| Compound | Space group | System | Functional | Remark | A_iso(⁵⁹Co) [MHz] | ⁵⁹Co dipolar hyperfine term A_dip (A_∥ = A_iso + 2A_dip) [MHz] |
|---|---|---|---|---|---|---|
| 4H-SiC | P63mc | interstitial Co, 4H polytype, charge 0, spin 1/2, about Cs symmetry, nucleus: Co with 4 C at 1.94 to 2.03 Å and 6 Si at 2.20 to 2.32 Å, part of the defect and with the most spin | r2SCAN on HSE06 geometries | transition-metal guests' couplings missed their lab check; this charge is never the stable one; the orbital term is left out, and may be large; in a test radical the isotropic part was over 25% off the all-electron value | -99.6 | -102 |